| Compound | Case | Method | Remark | Projectile depth after 26.7 fs [angstrom] | Projectile depth after 40.5 fs [angstrom] | Projectile depth after 87.9 fs [angstrom] | Projectile depth after 126 fs [angstrom] | Projectile depth after 142.7 fs [angstrom] | Projectile depth after 176.4 fs [angstrom] |
|---|---|---|---|---|---|---|---|---|---|
| β-Si3N4(0001), bare and reconstructed | one impact of a neutral 50 eV Ar atom, incident along the normal, on a line that passes 1.78 Å from N 0.8 Å below the top and 0.46 Å from Si 1.9 Å below the top, slab at 0 K, depths below the host's highest atom, negative above it | r2SCAN molecular dynamics | one trajectory, not a mean | 1.03 | 1.09 | 0.10 | -1.11 | -1.71 | -2.92 |